[PBEsol ΔSCF on r²SCAN+rVV10 geometries] clean Co(0001), surface Co atom (bonded to 9 Co, and to 2 C and Mo of the adsorbate; 0.1 Å above the adsorbate-free surface's top heavy atom) beside reacted Mo(CO)6 (split into C5MoO5 (on Co) and CO (on Co)), surface coverage 1.19 nm⁻² (remark: its lab check passed, but had no case like this; other products may be lower; about the mean of a spin-split line): Co 2p3/2 CLS relative to the substrate component = -0.08 eV
[r²SCAN ΔSCF on r²SCAN+rVV10 geometries] uncovered (111) face of CoSi2 with a terminal silicon–cobalt–silicon trilayer, surface Co atom (bonded to H and 7 Si; 0.5 Å below the adsorbate-free surface's top heavy atom) beside reacted SiHMe3 (split into C3H9Si (on Co) and H (on Co and Si)), surface coverage 0.91 nm⁻² (remark: its lab check passed, but had no case like this; other products may be lower): Co 2p3/2 CLS relative to the substrate component = -0.10 eV, initial-state contribution to the Co 2p3/2 core-level shift relative to the substrate peak = 0.05 eV, Co 2p3/2 XPS shift due to final-state effects, measured from the substrate's own peak = -0.15 eV